First-principles data

compound  space group  case  functional  result
Ag2Au2Ga3  C2/m  Au-197 Mossbauer data  r²SCAN  gold quadrupole splitting Δ 0.71 mm/s; electric field gradient Vzz at Au 6.66 ×10²¹ V/m²; asymmetry parameter of the electric field gradient at Au 0.04
Hf4IrGa3  Pmm2  Ir-193 Mossbauer data  r²SCAN  iridium quadrupole splitting Δ -3.70 mm/s; electric field gradient Vzz at Ir -22.4 ×10²¹ V/m²; asymmetry parameter of the electric field gradient at Ir 0.67
Ba8IrIn2  C2/m  Ir-193 Mossbauer data  r²SCAN  iridium quadrupole splitting Δ -2.95 mm/s; electric field gradient Vzz at Ir -18.7 ×10²¹ V/m²; asymmetry parameter of the electric field gradient at Ir 0.36
BaAuZnSn2  I-4m2  Au-197 Mossbauer data  r²SCAN  gold quadrupole splitting Δ -1.00 mm/s; electric field gradient Vzz at Au -9.43 ×10²¹ V/m²; asymmetry parameter of the electric field gradient at Au 0.00